When Hf4Te5S in C2/m is calculated with r²SCAN+rVV10, the CIE 1976 lightness is 77, the CIELAB a* is -2, the b* value is 12 and the chroma C* is 12.
When the 119Sn Mössbauer spectrum of RbKSnSe2S in P-1 is calculated with r²SCAN+rVV10, the chemical isomer shift of tin relative to SnO2 or CaSnO3 is 1.45 mm/s, the Sn quadrupole splitting is 1.25 mm/s, the principal component of the electric field gradient at the tin site is 13.1 ×10²¹ V/m² and the Sn quadrupolar asymmetry parameter η_Q is 1.
We ran r2SCAN on LiSr2MnH6 in Fm-3m and found that its mean atomic volume is 10 A^3/atom.
When TiNi6In in P4/mmm is calculated with r2SCAN, the mean atomic volume is 12 A^3/atom.
We ran r2SCAN on ScMgPd4Sn2 in R-3m and found that its calculated SOC-corrected band gap is 0.00 eV.
We ran r²SCAN+rVV10 on La4SiSbSe2 in P2/m and found that its plasma energy is 3.19 eV, its RMS Fermi velocity is 6.49 ×10⁵ m/s, its bulk resistivity × electron mean free path is 31.5 ×10⁻¹⁶ Ω m², its smallest principal plasma frequency is 3.12 eV, its ω_p,max is 3.27 eV and its resistivity × MFP along the best axis is 30.3 ×10⁻¹⁶ Ω m².
When CaNi2In in Pmma is calculated with r2SCAN, the average Ca Bader charge is 1.32 e, the average Ni Bader charge is -0.44 e and the average In Bader charge is -0.44 e.
When Cu2CdF8 in I422 is calculated with r2SCAN, the electron DOS mass m_de is 8.6 m₀, the conduction-band effective DOS at 300 K is 6.4e+20 cm^-3, the energy of the next conduction band above the lowest one is 0.00 eV, the hole effective mass is 11 m₀, the hole DOS mass m_dh is 15 m₀ and the effective density of states in the valence band at 300 K is 1.5e+21 cm^-3.